Computed values

BaMg2Au2 (space group #139), [001] axis strained uniaxially by +1.5%
functional: PBEsol
electronic density of states near the Fermi level (within about 0.2 eV): 0.477 states/eV per atom
E_strain: 0.664 meV atom⁻¹
longitudinal stress in uniaxial tension (+) or compression (−): 0.679 GPa

MgMnCu2N (space group #123)
functional: LDA+SOC
remark: not the ground state
electronic density of states near the Fermi level (within about 0.2 eV): 0.470 states/eV per atom
maximum site-projected spin moment: 2.302 μ_B
largest magnitude of the atomic orbital moment μL: 0.029 μ_B

Ti2S3Te (space group P3m1)
functional: TM
electronic density of states near the Fermi level (within about 0.2 eV): 0.350 states/eV per atom

PbGe3Se6 (space group Pm)
functional: HSE06
electronic density of states near the Fermi level (within about 0.2 eV): 0.222 states/eV per atom